First-principles data

ωB97M-V/SMD//B3LYP-D4 with no outer waters run on aqueous [Ca(NH3)(H2O)7]²⁺, square antiprismatic, singlet finished: WBI(Ca–NH3) = 0.07, Ca–O_w Wiberg bond index (min) = 0.05, largest Ca–O(water) Wiberg bond index = 0.06